compound	case	theory	remark	molecular desorption activation energy from the local Arrhenius slope at 250 °C [eV]	log10 of the rate constant for non-dissociative desorption in s⁻¹ at 150 °C	log10 of the rate constant for non-dissociative desorption in s⁻¹ at 250 °C
a-HfO2 slab with 6.7 surface OH per nm²	trichloro(cyclopentadienyl)hafnium adsorbed on a full inhibitor layer of aniline (bound by aniline + OH* → C6H6N* + H2O; 4.2 per nm²), less one molecule per cell,, 1.19 nm² cell	transition-state theory on rev-vdW-DF2//r2SCAN+rVV10	not checked against measurements; one patch of a glass that a learned potential made; with estimated vibrations	0.52	11.5	12.7